Calculated properties

## SnMoS2Se2 [P-6m2]
r2SCAN+rVV10 results
D_calc: 5.614 g/cm^3
mean NN distance: 2.564 Å
lattice parameter a: 3.448 Å
lattice parameter c: 12.55 Å
average Sn-site bond length (6 nearest neighbors): 2.566 Å

## ordered Cd0.5Hg0.5S [C2, No. 5], -1.2% equibiaxial strain in (010)
HSE results
calculated band gap: 1.7 eV

## RbLi2BiBr3Cl3 [P1, No. 1]
GGA-PBEsol results
polycrystalline transverse sound velocity: 1.362 km s⁻¹
elastic-constant Debye temperature TD: 143.4 K

## ScTlSnBr6 [P312, No. 149], under uniaxial strain of -0.75% in the [1-100] direction
HSE results
calculated band gap: 3.5 eV

## magnesium indium sulfide [P-42m, No. 111]
BLYP results
wavenumber of the lowest-lying optical phonon at the Brillouin zone centre (negative if imaginary): 68.39 1/cm
average ε∞: 5.369
mean long-wavelength refractive index: 2.317

## Ti4Pt4Sn3Si [Pmm2]
PET-OMat-S (machine-learned potential) results
average volume per atom: 19 A^3/atom

## NbVIr2 [P4/mmm]
optB86b-vdW results
calculated band gap: 0.0 eV

## IrRh2Te3S6 [C2/m]
LDA results
remark: doubtful: it includes the strain energy of another functional's geometry
heat of formation: -0.5 eV/atom

## BaLi2Te2 [I4/mmm, No. 139]
TM results
directional harmonic mean hole mass ⟨1/mh*⟩⁻¹: 0.511 m_0

## Zr3Ti3Ge2P [P-62m, No. 189]
vdW-DF-cx results
average volume per atom: 17 A^3/atom

## ScAlB4 [P6/mmm, No. 191], superlattice with 1/1 periodicity
HSE results
remark: doubtful: it includes the strain energy of another functional's geometry
heat of formation: -0.5 eV/atom

## SrHgSn [P63mc, No. 186], under uniaxial strain of +2% in the [0001] direction
r²SCAN results
average Poisson strain: -0.440 %

## CaMg2Cu3 [P4/mmm, No. 123]
HSE results
average volume per atom: 18 A^3/atom

## Li2TeI6 [R-3, No. 148]
rVV10 results
heat of formation: -1.0 eV/atom

## Mg2AuAg [Fm-3m, No. 225]
HSE results
calculated band gap: 0.0 eV

## B2 ZrRu [Pm-3m, No. 221]
HSE results
calculated band gap: 0.0 eV